Computed values

With DD-RSH-CAM, we obtain for a Ta_{i} center in gallium phosphide (remark: a lower state may be missing; this method missed its lab check on levels) an emission FWHM at room temperature for electron capture in charge state +2 of 0.23 eV.

Calculations on a Re_{Hf} center in monoclinic hafnia (P21/c) with HSE06 yield an emission bandwidth at room temperature for hole capture by a center of charge 0 of 0.75 eV.